Computed values

monoclinic La5N4Sb (C2/m) | vdW-DF-cx | theoretical VBM–CBM gap 0.00 eV
rhombohedral InGa2AlO6 (R3) | MACE-MPA-0+D3(BJ) (machine-learned potential) | mean atomic volume 10.2 Å3/atom